Simulation summary

RuNi2Ga (P4/mmm), on the lattice of FeNi2Ga by PBEsol+SOC -> density of states within about 0.2 eV of the Fermi level 1.245 states/eV per atom, largest orbital moment on one atom, in size 0.014 μB
trigonal HgSbAs (P3m1, #156) by PBEsol+D3(BJ) -> density of states within about 0.2 eV of the Fermi level 0.301 states/eV per atom
cubic BaSrCrSnO6 (F-43m, #216), (001)-plane biaxial strain: +3%, cell clamped out of plane by r2SCAN -> density of states within about 0.2 eV of the Fermi level 0.433 states/eV per atom, spin polarisation near the Fermi level 99.97 %, largest spin moment on one atom 2.159 μB, energy relative to the unstrained cell 23.50 meV/atom, mean in-plane stress, positive in tension 9.682 GPa
monoclinic Sc2FeC2 (C2/m, #12) by r2SCAN -> density of states within about 0.2 eV of the Fermi level 0.474 states/eV per atom, spin polarisation near the Fermi level -29.05 %, largest spin moment on one atom 1.895 μB
γ-MoC (P-6m2) by HISS -> density of states within about 0.2 eV of the Fermi level 0.138 states/eV per atom
cubic Ni7Sn (Fm-3m, #225), under an applied pressure of 3 GPa by SOGGA -> density of states within about 0.2 eV of the Fermi level 1.395 states/eV per atom, spin polarisation near the Fermi level -60.20 %, largest spin moment on one atom 0.563 μB
cubic MnTe (F-43m, #216), -0.75% (111) biaxial strain by LDA -> density of states within about 0.2 eV of the Fermi level 0.876 states/eV per atom, mean Fermi velocity 2.932 10⁵ m/s, spin polarisation near the Fermi level -40.43 %, largest spin moment on one atom 3.928 μB, magnetocrystalline anisotropy (positive for an easy axis) 0.051 meV/atom, magnetocrystalline anisotropy per volume (positive for an easy axis) 0.296 MJ/m³; vs measured: unstrained MnTe (NiAs type, P63/mmc): ordered moment = 5 μB (for Mn)
tetragonal Hf3RuRh2 (P4/mmm, #123) by mBEEF -> density of states within about 0.2 eV of the Fermi level 0.717 states/eV per atom